First-principles data

[r²SCAN+rVV10] amorphous SiO2 with 4.1 OH per nm², band of the Si-O stretch of O bonded to Hf and Si (mixed with the Si-O stretch of OH bonded to Si; one mode per cell) at the reacting site before the step O-H* + O-Hf(C5H5)(NMe2)2* → (O)2Hf(C5H5)(NMe2)* + HNMe2 (earlier: HfCp(NMe2)3 binds at O-H and loses NMe2 as HNMe2), 1.5 nm² cell (remark: such values missed their lab check in r2SCAN+rVV10; one small patch, and a learned potential made the glass): harmonic frequency ω = 984 cm⁻¹, ν̃_harm with H replaced by ²H = 984 cm⁻¹